At the r2SCAN meta-GGA level, Al substituting for Co at the Σ9 (221)[1-10] symmetric tilt grain boundary in fluorite CoSi2 (substituting for Co on the boundary plane, one solute atom per 1.27 nm²) (remark: not checked against measurements) shows a segregation energy from substitutional solution in the CoSi₂ bulk (negative when the solute is bound) of -0.39 eV.